Calculated properties

Q: What does r2SCAN give for CaSnO₂S (P4mm)?
A: The hole effective mass in the ab plane is 0.97 mₑ and the mh* along c is 3.6 mₑ.

Task: estimate the r2SCAN+rVV10 result for (Cl₂)(AsF₆) (C2/m).
Answer: mh* (∥ b) 6.3 mₑ, hole effective mass at 18° from [101̄] 12 mₑ and hole effective mass at 20° from [101] 29 mₑ

Task: estimate the r2SCAN+rVV10 result for GaIrCl₆ (C2).
Answer: mh at 11° to [100] 1.9 mₑ, hole effective mass at 11 degrees from the direction perpendicular to the ab plane 2.8 mₑ and mh* (∥ b) 2.9 mₑ

Q: What does r2SCAN+rVV10 give for KAg₂InCl₆ (R3)?
A: The hole effective mass in the ab plane is 2.8 mₑ and the mh* along c is 1.9 mₑ.

Q: What does r2SCAN give for ordered K₀.₈Na₀.₂H (R3̄m)?
A: The hole effective mass in the ab plane is 8.2 mₑ and the mh* along c is 11 mₑ.

Q: What does r2SCAN+rVV10 give for LaNdH₂I₄ (P6̄m2)?
A: The hole effective mass in the ab plane is 1.6 mₑ and the mh* along c is 13 mₑ.

Q: What does r2SCAN+U give for SrCoPuO₅ (C2/c)?
A: The mh* (∥ b) is 8.5 mₑ, the mh at 4° to [100] is 12 mₑ and the hole effective mass at 4 degrees from the direction perpendicular to the ab plane is 33 mₑ.

Task: estimate the r2SCAN+rVV10 result for C₁₂H₃₂Cl₂MgN₄O₆ (P1̄).
Answer: hole effective mass at 19° from the b axis 6.9 mₑ, hole effective mass at 7° from [101̄] 20 mₑ and hole effective mass at 10° from [111] 34 mₑ

Task: estimate the r2SCAN result for Ca₂CuO₂I (R3̄m).
Answer: hole effective mass in the ab plane 1.8 mₑ and mh* along c 3.2 mₑ

Q: What does r2SCAN give for trirutile-type magnesium tantalate?
A: The hole effective mass in the ab plane is 1.8 mₑ and the mh* along c is 2.5 mₑ.

Task: estimate the r2SCAN+rVV10 result for Cs₅NbS₄F₂ (Amm2).
Answer: mh* (∥ b) 33 mₑ and mh* along c 48 mₑ

Q: What does r2SCAN give for C-type indium metaphosphate (Cc)?
A: The mh at 10° to [100] is 5.3 mₑ, the mh* (∥ b) is 18 mₑ and the hole effective mass at 10 degrees from the direction perpendicular to the ab plane is 19 mₑ.

Q: What does r2SCAN give for Sr₂InGaO₅ (Cmc2₁)?
A: The mh* along c is 1.2 mₑ and the hole effective mass along a is 4.8 mₑ.

Task: estimate the r2SCAN result for Rb2(HF)(BF4)F (Cm).
Answer: mh at 3° to [100] 15 mₑ and mh* (∥ b) 16 mₑ

Q: What does r2SCAN+U give for Ni₃Fe₄(PO₄)₆ (P1̄)?
A: The mh at 14° to [100] is 9.8 mₑ, the hole effective mass at 12 degrees from the direction perpendicular to the ab plane is 15 mₑ and the hole effective mass at 20° from the b axis is 18 mₑ.

Q: What does r2SCAN+rVV10 give for RbKUS4 (Cmcm)?
A: The mh* (∥ b) is 1.1 mₑ, the mh* along c is 1.1 mₑ and the hole effective mass along a is 1.1 mₑ.

Task: estimate the r2SCAN+rVV10 result for Mg₂In₂S₅ (P3̄m1).
Answer: hole effective mass in the ab plane 1.6 mₑ

Task: estimate the r2SCAN result for Ca₅P₈ (C2/m).
Answer: hole effective mass along a 0.48 mₑ, mh* (∥ b) 0.64 mₑ and hole effective mass mh* normal to the (001) plane 3.0 mₑ

Task: estimate the r2SCAN result for Ti₃Sn₇O₂₀ (Cmmm).
Answer: hole effective mass along a 1.5 mₑ, mh* (∥ b) 1.6 mₑ and mh* along c 3.3 mₑ

Task: estimate the r2SCAN result for SrAg₂ZnF₆ (P2₁/c).
Answer: mh* (∥ b) 5.3 mₑ and mh at 9° to [100] 9.4 mₑ

Task: estimate the r2SCAN result for Hg₂PuF₈ (C2).
Answer: mh at 3° to [100] 3.2 mₑ, mh* (∥ b) 13 mₑ and hole effective mass at 3 degrees from the direction perpendicular to the ab plane 17 mₑ

Task: estimate the r2SCAN+U+rVV10 result for RbLiFe₂Br₈ (C2/m).
Answer: mh* (∥ b) 1.2 mₑ and hole effective mass along a 7.4 mₑ

Q: What does r2SCAN+U give for Ba₂UZrO₆ (C2/m)?
A: The mh* (∥ b) is 4.0 mₑ and the hole effective mass along a is 8.0 mₑ.

Q: What does r2SCAN+rVV10 give for SrGa2NpBr8 (P2/m)?
A: The hole effective mass at 3° from the c axis is 1.3 mₑ, the effective mass of holes at 3° to the bc-plane normal is 4.6 mₑ and the mh* (∥ b) is 7.4 mₑ.

Task: estimate the r2SCAN result for La₃NbO₇ (C222₁).
Answer: hole effective mass along a 1.1 mₑ, mh* along c 5.1 mₑ and mh* (∥ b) 6.3 mₑ

Q: What does r2SCAN give for LiSbF₆ (lithium hexafluoroantimonate) (R3̄)?
A: The hole effective mass in the ab plane is 18 mₑ and the mh* along c is 20 mₑ.

Q: What does r2SCAN give for Na₃LiTh₂S₆ (C2/m)?
A: The mh at 6° to [100] is 2.8 mₑ, the mh* (∥ b) is 3.4 mₑ and the hole effective mass at 6 degrees from the direction perpendicular to the ab plane is 5.1 mₑ.

Q: What does r2SCAN+rVV10 give for K₃Na₂SnAs₃ (Cmce)?
A: The hole effective mass along a is 1.4 mₑ, the mh* (∥ b) is 1.9 mₑ and the mh* along c is 5.6 mₑ.

Task: estimate the r2SCAN result for Na₅Co₂S₄Br (I4mm).
Answer: hole effective mass in the ab plane 18 mₑ and mh* along c 0.94 mₑ

Q: What does r2SCAN give for ThOSe (thorium oxyselenide) (P4/nmm)?
A: The hole effective mass in the ab plane is 0.43 mₑ and the mh* along c is 0.88 mₑ.

Task: estimate the r2SCAN+rVV10 result for C₇H₅ClO₃ (P2₁/c).
Answer: hole effective mass along a 1.0 mₑ

Q: What does r2SCAN+rVV10 give for ordered Rb₀.₅K₀.₅S (P6̄2m)?
A: The hole effective mass in the ab plane is 5.5 mₑ and the mh* along c is 1.6 mₑ.